First-principles data

According to PBE, Ba₃InN in #221 has a volume of 35 Å³ per atom.